Simulation summary

| crystal | space group | system | functional | pairing energy (N_S^1- + H_i^1+ → (N_S–H_i)^0, energy cost of separating the pair) [eV] |
|---|---|---|---|---|
| molybdenite (MoS2) | P63/mmc | nitrogen substitutional on sulfur adjacent to a hydrogen interstitial defect (N_S–H_i) | HSE06 hybrid DFT | 2.86 |